Calculated properties

HSE06 ΔSCF on r²SCAN+rVV10 geometries predicts that a B atom (in B2H6; bonded to 3 H, and to O of the surface) of reacted B2H6 (rearranged) on amorphous Al2O3 with 7.2 OH per nm² (coverage 0.90 per nm²) (remark: not checked against measurements; one small patch, and a learned potential made the glass; the surface is metastable, as it has a lower form; other products may be lower) has a BE(B 1s) − BE(B 1s, B bonded to 4 H and B in B$_2$H$_6$ gas) of -1.26 eV.